Calculated properties

At the r²SCAN on HSE06 geometries level, S_C–C_i in 4H-SiC (4H polytype, charge +1, spin 1/2, on the hexagonal site of C, about C1 symmetry, nucleus: Si with 4 C at 1.86 to 1.89 Å, 2.25 Å from the atom with the most spin) shows a net unpaired spin inside the atomic Voronoi polyhedron of 0.027 electrons.